DFT results

ZnEt2 adsorbed on bare TiN(100), intact molecule, surface coverage 0.56 nm^-2
functional: rev-vdW-DF2
shortest bond from adsorbate Zn to surface N: 2.13 Å